Simulation summary

formula  symmetry  system  method  remark  result
magnesium oxide (MgO)  -  interstitial Fe atom  DD-RSH-CAM  a lower state may be missing; less sure for a partly filled d or f shell; the host's gap may be too wide; this method missed its lab check  (3+/2+) thermodynamic transition level above the valence band edge 2.70 eV; (3+/2+) thermodynamic transition level below the conduction band edge 5.83 eV; (2+/+) thermodynamic transition level above the valence band edge 5.62 eV; (2+/+) thermodynamic transition level below the conduction band edge 2.91 eV; (+/0) thermodynamic transition level above the valence band edge 7.49 eV; donor ionization energy (+/0) 1.04 eV
reaction Ru(C6H6)(chd)* + O* → Ru(cyclo[CH2CHCHCHCHCH])(C6H6)* + OH* on Ru(0001) precovered with 7.5 O per nm²  -  1.59 nm² cell, chd: 1,3-cyclohexadiene  harmonic transition-state theory on RPBE//rev-vdW-DF2  may be too fast, as any rise to the separated fragments isn't counted  log10(k_f/s⁻¹) at 200 °C, per site at unit coverages 4.5; log10(k_f/s⁻¹) at 300 °C, per site at unit coverages 6.1; log10(k_f/s⁻¹) at 400 °C, per site at unit coverages 7.1
WF6 adsorbed on amorphous SiO2 with 4.1 OH per nm²  -  coverage 0.69 per nm², reacted: split into WF5 (on O) and F (on Si), 1 W-F bond opened  RPBE-D3//r2SCAN+rVV10  the same calculation in r2SCAN+rVV10 missed its lab check; one small patch, and a learned potential made the glass; the surface is metastable, as it has a lower form; other products may be lower  energy change on reactive adsorption of the gas-phase molecule (negative if exothermic) -1.52 eV
a-Al2O3 (7.2 OH/nm²)  -  MoOCl4 adsorbed on a full inhibitor layer of bis(dimethylamino)dimethylsilane (bound by SiMe2(NMe2)2 + H* → SiC4H12N* + C2H7N; 1.8 per nm²), in-plane cell area 1.11 nm², pressure of the gas 10 Pa  transition-state theory on HSE06-D3(BJ)//r2SCAN+rVV10  not checked against measurements; its electronic state is in doubt; one patch of a glass that a learned potential made; the slab has a lower form; with estimated vibrations  log10 of the equilibrium fractional coverage by the intact molecule at 400 °C, ignoring reactions -8.1
the gas-phase dissociative electron attachment e⁻ + ZnMe(NSi2H6) → ZnMe + NSi2H6⁻  -  -  r2SCAN-D4//ωB97X-D3(BJ)  not checked against measurements  thermochemical threshold at 0 K 1.02 eV
reactant complex (RC) for the ligand-exchange reaction MoCl5 + Al(CH3)3 → Mo(CH3)Cl4 + Al(CH3)2Cl in the gas phase  -  doublet spin state  r2SCAN-D4//ωB97X-D3(BJ)  not checked against measurements  enthalpy at 298 K with respect to the infinitely separated reactants -40.6 kJ mol⁻¹
one N atom replacing one O atom in a-InGaZnO4 at a reduced density of 5.24 g/cm³  -  where the host O had bonds of 1.82 Å to Ga, 1.90 Å to Zn and 2.11 Å to In  r²SCAN  a learned potential made the glass; not checked against measurements, and a related check on crystals missed; a single hole may be bound too weakly; one site in one model; includes a lasting rearrangement of the glass  (0/−) thermodynamic transition level below the conduction band edge 0.53 eV; acceptor ionization energy (0/−) 0.98 eV
bixbyite indium oxide  -  vacancy-Ga pair (V_In–Ga_In), charge 0, spin 1/2, on the In site with 6 O at a mean 2.19 Å and the In site with 6 O at a mean 2.19 Å, about C1 symmetry, nucleus: In with 6 O at 2.09 to 2.49 Å, 2.49 Å from the atom with the most spin  HSE06  -  NQCC of ¹¹⁵In 277 MHz; quadrupole asymmetry parameter 0.27; integrated spin magnetization in the atom's Voronoi volume -0.001 electrons; s-projected spin magnetization within the atom's PAW sphere -0.001 electrons; N_p↑ − N_p↓ in the atom's PAW sphere -0.001 electrons; d-orbital spin population in the atom's PAW sphere 0.001 electrons
a-TiO2 (4.1 OH/nm²)  -  reaction Ru(tmm)(CO)3 → Ru(tmm)(CO)2* + CO (Ru(tmm)(CO)3 = tricarbonyl(trimethylenemethane)ruthenium) at a full inhibitor layer of bis(dimethylamino)dimethylsilane (bound by SiMe2(NMe2)2 + H* → SiC4H12N* + C2H7N; 2.0 per nm²), in-plane cell area 1.46 nm², pressure of the gas 10 Pa  transition-state theory on optB88-vdW//r2SCAN+rVV10  not checked against measurements; one patch of a glass that a learned potential made; with estimated vibrations  Arrhenius parameter E_a for the rate constant from the adsorbed state at 250 °C 1.83 eV; log10 of the forward rate constant from the adsorbed state (s⁻¹) at 250 °C -4.9; log10(k_rev/s⁻¹) at 250 °C 10.5; Arrhenius activation energy for product desorption into the gas phase at 250 °C 0.29 eV; log10 k_des (k_des in s⁻¹) for the gaseous product at 250 °C 11.5; log10 γ (γ = reaction probability per collision) at 250 °C -16.0
zinc-blende GaP  F-43m  F on P's site, charge +2, F relaxed off the site, no free-carrier scattering, 1e20 defects/cm³  r2SCAN + T-matrix and Boltzmann transport  this method missed its lab check on dopants that give free carriers; the defect's scattering is probably a little low  lattice thermal conductivity (LTC) at T = 200 K 39.8 W/(m·K); lattice thermal conductivity (LTC) at T = 400 K 23.1 W/(m·K); lattice thermal conductivity (LTC) at T = 600 K 17.0 W/(m·K)
bare Si(100), with buckled dimers (p(2×2))  -  etch step CH3F(g) → CH3 (on 1 Si) + F (on 1 Si) (CH3F breaking its C-F bond), 1.18 nm² cell  RPBE//r2SCAN+rVV10  not checked against measurements; its electronic state is in doubt  ΔE_rxn (separated reactants → product, most favourable site found) -3.02 eV
(CH3)2NNH2/Ir(111)  -  -  detailed balance with unit sticking on optB88-vdW//rev-vdW-DF2  the same calculation in rev-vdW-DF2 missed its lab check on binding energies  log10 k_des (s⁻¹) at 200 °C -0.2; log10 k_des (s⁻¹) at 300 °C 3.0; log10 k_des (s⁻¹) at 400 °C 5.2